DFT results

Compound	Space group	Case	Functional	Remark	Magnetization M [μB per atom]
Sr2FeWO6	Fm-3m	spins ferromagnetic	BEEF-vdW	doubtful: the cell isn't fully relaxed	0.40
hexagonal Mn$_{5}$Ta	P$\bar{6}$2m	-	DFT-LDA	-	2.39
triclinic Ti$_{2}$VTe$_{4}$	P$\bar{1}$	+1.6% biaxial strain in the (001) plane	GGA-PBEsol	-	0.00
trigonal TiVSn$_{2}$S$_{8}$	P$\bar{3}$m1	-	LDA (VWN)	-	0.08
orthorhombic TiBrI$_{2}$	Ama2	+3% uniaxial strain along [010], other dimensions held	HSE06+D3(BJ)	-	0.25
PuIn2	Cmmm	-	HSE06 hybrid DFT	not the ground state	0.00
orthorhombic Ca$_{2}$VO$_{4}$	Pbam	spins alternating (010) planes	r2SCAN meta-GGA	-	0.00
monoclinic Ni$_{2}$AgCu$_{5}$	C2/m	+1% uniaxial strain along [001]	GGA-PBEsol	-	0.01
monoclinic V$_{2}$Ti$_{2}$S$_{5}$Se$_{3}$	Pm	-	r²SCAN+D3(BJ)	-	0.19
Mn5Fe3	Cmmm	-	DFT-LDA	-	0.00
trigonal Na$_{3}$Ag$_{3}$Zn$_{2}$NiO$_{6}$	P31m	-	HSE06 hybrid DFT	-	0.19
MnRh2Ga4	P4/mmm	-	DFT-LDA	-	0.00